Computed values

[r2SCAN shifted to the HSE06 gap] SnMgBa (Pnma): long-wavelength refractive index = 5.00, electronic dielectric constant = 25.0, real refractive index (589 nm) = 4.09, optical anisotropy Δn in the long-wavelength limit = 1.216, birefringence Δn at 589 nm = 0.785, direct absorption onset at α = 1 μm⁻¹ = 0.29 eV
[r2SCAN shifted to the HSE06 gap] PtAg2F8 (C2/m): long-wavelength refractive index = 2.13, electronic dielectric constant = 4.55, real refractive index (589 nm) = 2.98, optical anisotropy Δn in the long-wavelength limit = 0.305, birefringence Δn at 589 nm = 0.625, direct absorption onset at α = 1 μm⁻¹ = 2.18 eV
[r2SCAN+rVV10 shifted to the HSE06 gap] AuKTe3 (C2/c): long-wavelength refractive index = 3.45, electronic dielectric constant = 11.9, real refractive index (589 nm) = 4.14, optical anisotropy Δn in the long-wavelength limit = 1.531, birefringence Δn at 589 nm = 1.824, direct absorption onset at α = 1 μm⁻¹ = 1.32 eV
[r2SCAN+rVV10 shifted to the HSE06 gap] P (C2/m): long-wavelength refractive index = 2.49, electronic dielectric constant = 6.18, real refractive index (589 nm) = 2.63, optical anisotropy Δn in the long-wavelength limit = 0.054, birefringence Δn at 589 nm = 0.070, V-number = 14; vs measured: P (black phosphorus, Cmce): size of the birefringence 0.245 (at 520 nm); P (cubic): refractive index 2.12 (at 589 nm)